At the r²SCAN level, the recoil ejection of SiF3 from the surface of Si(100)-(2×1), with one H on each dimer atom, then modified (added HF: 3.4 per nm²) (kick along the outward normal to the group SiF3 as a whole, which has 1 Si-Si bond to the surface and whose Si lies 1.08 Å below the highest atom, 1.18 nm² cell at 0 K) (remark: Bader's method divides the host's own bonds unreliably) shows a pre-recoil Bader charge Q_B of the Si that receives the kick of 2.15 e and a mean partial charge from Bader analysis on the silicon attached to it before momentum transfer of 0.84 e.
According to r²SCAN, the recoil ejection of SiF from the surface of Si0.5Ge0.5(100)-(2×1), with one H on each dimer atom, then modified (H replaced by F: 3.3 per nm²) (T = 0 K, supercell area 1.22 nm², outward normal recoil of the whole SiF species, with its Si atom 1.52 Å deeper than the topmost atom and 3 Si–Ge bonds to the surface) (remark: Bader's method divides the host's own bonds unreliably) has a pre-recoil Bader charge Q_B of the Si that receives the kick of 1.11 e and a mean partial charge from Bader analysis on the germanium attached to it before momentum transfer of -0.13 e.